When BAlAsSb [R3m] is calculated with PBEsol, the theoretical density is 4.745 g/cm^3, the average nearest-neighbor distance is 2.226 Å, the unit-cell parameter a is 3.839 Å, the c-axis length is 19.29 Å and the avg. NN distance at the B site (4 neighbors) is 2.273 Å.

When rhombohedral gallium sesquitelluride (Ga2Te3) [R-3m, #166] is calculated with PBE+D3(BJ), the theoretical density is 6.749 g/cm^3, the average nearest-neighbor distance is 2.792 Å, the unit-cell parameter a is 4.072 Å, the c-axis length is 26.85 Å and the avg. NN distance at the Ga site (6 neighbors) is 2.852 Å. Measurements on Ga2Te3 (zinc blende, F-43m) find a density of 5.57 g/cm³.

We ran PBEsol on cubic Ta1 Ti1 [Pm-3m, #221] and found that its theoretical density is 11.29 g/cm^3, its average nearest-neighbor distance is 2.796 Å, its unit-cell parameter a is 3.229 Å and its minimum Ti–neighbor distance d_min is 2.796 Å.

When trigonal tin ditelluride (SnTe2) [P-3m1, #164] is calculated with PBE+D3(BJ), the theoretical density is 6.823 g/cm^3, the average nearest-neighbor distance is 3.039 Å, the unit-cell parameter a is 4.306 Å, the c-axis length is 5.668 Å and the avg. NN distance at the Sn site (6 neighbors) is 3.039 Å.

When trigonal Al2 C1 Cd1 Si1 [P3m1, #156] (at p = 3 GPa) is calculated with r2SCAN, the theoretical density is 4.093 g/cm^3, the average nearest-neighbor distance is 2.221 Å and the avg. NN distance at the Cd site (3 neighbors) is 2.808 Å.

When monoclinic Hf3 O8 W1 [P2/m, #10] is calculated with r2SCAN, the theoretical density is 9.630 g/cm^3, the average nearest-neighbor distance is 2.050 Å, the unit-cell parameter a is 4.828 Å, the lattice parameter b is 3.149 Å, the c-axis length is 9.610 Å and the ∠(a, c) of the conventional cell is 90.52 degrees.

When monoclinic Al1 As2 B7 N6 [Pm, #6] is calculated with PBE+D3(BJ), the theoretical density is 2.855 g/cm^3, the average nearest-neighbor distance is 1.608 Å, the unit-cell parameter a is 4.310 Å, the lattice parameter b is 2.564 Å, the c-axis length is 17.78 Å and the ∠(a, c) of the conventional cell is 94.98 degrees.

When Mg2Co3Ni3C2 [P-4m2] is calculated with r2SCAN, the theoretical density is 6.658 g/cm^3, the average nearest-neighbor distance is 2.030 Å, the unit-cell parameter a is 3.751 Å and the c-axis length is 7.541 Å.